Computed values

Within r2SCAN, a small hole polaron in A-type Dy2O3 is found to have a self-trapping energy of 0.34 eV, a height of the level above the top of the valence band of 1.31 eV, an energy cost of the lattice distortion of 0.97 eV and an activation energy for hopping of 0.20 eV.
Within r2SCAN, a self-trapped electron polaron in Mg3V2O8 (space group R-3m) is found to have a self-trapping energy of 0.84 eV, an energy level below the conduction band minimum of 1.81 eV, an energy cost of the lattice distortion of 0.97 eV and an activation energy for hopping of 0.30 eV.
A small hole polaron in BaMgO2 (space group P4/nmm) was studied in r2SCAN, where its self-trapping energy equals 0.67 eV and its activation energy for hopping equals 0.03 eV.
A small hole polaron in SrGa2Si2O8 feldspar was studied in r2SCAN, where its self-trapping energy equals 1.06 eV, its height of the level above the top of the valence band equals 2.83 eV and its energy cost of the lattice distortion equals 1.77 eV.
Within r2SCAN, a self-trapped electron in Rb3PdH5 (space group P4/mbm) is found to have a self-trapping energy of 0.57 eV, an energy level below the conduction band minimum of 1.65 eV and an energy cost of the lattice distortion of 1.08 eV.
A self-trapped electron in RbLiHfS3 (space group Cmcm) was studied in r2SCAN (remark: no self-trapped carrier was found), where its self-trapping energy equals 0.00 eV.
Within r2SCAN, a self-trapped electron polaron in La2Ti2SiO9 (space group C2/m) is found to have a self-trapping energy of 0.62 eV, an energy level below the conduction band minimum of 1.47 eV and an energy cost of the lattice distortion of 0.85 eV.
Within r2SCAN, a small hole polaron in Sr3Al3Ge2SbO14 (space group P321) is found to have a self-trapping energy of 0.85 eV, a height of the level above the top of the valence band of 2.18 eV, an energy cost of the lattice distortion of 1.33 eV and an activation energy for hopping of 0.15 eV.
A self-trapped electron polaron in Cu2CdSiTe2S2 (space group Fmm2) was studied in r2SCAN (remark: no self-trapped carrier was found), where its self-trapping energy equals 0.00 eV.
Within r2SCAN, a small hole polaron in YScO3 (space group P6_3cm) is found to have a self-trapping energy of 0.38 eV, a height of the level above the top of the valence band of 1.46 eV, an energy cost of the lattice distortion of 1.08 eV and an activation energy for hopping of 0.29 eV.
Within r2SCAN, a small hole polaron in BaLa2ZnO5 (space group I4/mcm) is found to have a self-trapping energy of 0.33 eV, a height of the level above the top of the valence band of 1.22 eV, an energy cost of the lattice distortion of 0.89 eV and an activation energy for hopping of 0.18 eV.
A self-trapped electron in Sb2Te3 (space group C2/m) was studied in r2SCAN+rVV10 (remark: no self-trapped carrier was found), where its self-trapping energy equals 0.00 eV.
A self-trapped electron polaron in BaSF (space group C2/m) was studied in r2SCAN, where its self-trapping energy equals 1.67 eV, its energy level below the conduction band minimum equals 3.21 eV, its energy cost of the lattice distortion equals 1.54 eV and its activation energy for hopping equals 0.76 eV.
A small hole polaron in In2TeSe2 (space group I4_1md) was studied in r2SCAN+rVV10, where its self-trapping energy equals 0.02 eV, its height of the level above the top of the valence band equals 0.22 eV and its energy cost of the lattice distortion equals 0.20 eV.
Within r2SCAN, a self-trapped electron polaron in alpha-Li3BO3 is found to have a self-trapping energy of 1.02 eV, an energy level below the conduction band minimum of 3.55 eV, an energy cost of the lattice distortion of 2.53 eV and an activation energy for hopping of 0.89 eV.
Within r2SCAN, a self-trapped hole in CaBi6V4O20 (space group P-1) is found to have a self-trapping energy of 0.31 eV, a height of the level above the top of the valence band of 1.11 eV and an energy cost of the lattice distortion of 0.80 eV.